Simulation summary

Task: estimate the HSE06 result for a (010) slab of Hf2ZrCoCu2Al3 (No. 38) (thickness t = 5.6 Å).
Answer: DOS within ~0.2 eV of EF 0.459 states/eV per atom

Task: estimate the HISS result for a (100) slab of HfZrCoAs (No. 11) (thickness t = 9.9 Å).
Answer: DOS within ~0.2 eV of EF 0.478 states/eV per atom

Task: estimate the HSE06 result for a (100) slab of CoCu2Al4 (thickness t ≈ 12 Å (ordered-cell indices), In substitution at the outermost Al sites).
Answer: DOS within ~0.2 eV of EF 0.330 states/eV per atom

Task: estimate the PBEsol result for a (110) slab of PtPdCu2 (No. 225) (thickness t = 8.4 Å) (remark: doubtful).
Answer: DOS within ~0.2 eV of EF 1.488 states/eV per atom

Q: What does r²SCAN give for the (10-10) surface of MoVC2 (P-3m1) (12.4 Å film)?
A: The DOS within ~0.2 eV of EF is 0.654 states/eV per atom.

Q: What does PBEsol give for a (001) slab of Sc6Ru5Sn (No. 71) (thickness t = 6.8 Å)?
A: The DOS within ~0.2 eV of EF is 1.115 states/eV per atom.

Task: estimate the LDA result for a (100) slab of RhCo2 (No. 129) (thickness t = 10.3 Å).
Answer: DOS within ~0.2 eV of EF 1.460 states/eV per atom, spin polarization P close to the Fermi level -26.99 % and maximum site-projected spin moment 1.837 μ_B

Task: estimate the r²SCAN result for the (001) surface of Ta10Nb (C2/m) (7.1 Å film).
Answer: DOS within ~0.2 eV of EF 0.929 states/eV per atom

Task: estimate the PBEsol result for a (100) slab of Ba3IrO7 (No. 127) (thickness t = 11.6 Å).
Answer: DOS within ~0.2 eV of EF 0.628 states/eV per atom, spin polarization P close to the Fermi level 66.05 % and maximum site-projected spin moment 0.519 μ_B

Q: What does MS-PBEl give for Zr3O2 (R-3c)?
A: The DOS within ~0.2 eV of EF is 0.207 states/eV per atom.

Q: What does LDA give for SrAgIn2 (R-3m)?
A: The DOS within ~0.2 eV of EF is 0.487 states/eV per atom and the average electron speed at the Fermi level is 5.800 10⁵ m/s.

Q: What does BEEF-vdW give for a (0001) slab of Mg2Sc3Pd4 (No. 164) (thickness t = 8.7 Å)?
A: The DOS within ~0.2 eV of EF is 0.762 states/eV per atom.

Task: estimate the PBEsol result for a (001) slab of marcasite-type PtBi2 (thickness t = 10.4 Å) (remark: doubtful).
Answer: DOS within ~0.2 eV of EF 0.500 states/eV per atom

Q: What does HSE06 give for the (11-20) surface of Zr4CN3 (P-3m1) (4.8 Å film)?
A: The DOS within ~0.2 eV of EF is 0.508 states/eV per atom.

Q: What does OFR2 give for MgY2 (Cmcm)?
A: The DOS within ~0.2 eV of EF is 1.153 states/eV per atom.

Task: estimate the PBEsol result for a (100) slab of TiCo2Al (thickness t ≈ 9 Å (ordered-cell indices), Ni substitution at the outermost Al sites) (remark: doubtful: the cells may be in different spin or electronic states, so their differences needn't come from the stated change).
Answer: DOS within ~0.2 eV of EF 0.921 states/eV per atom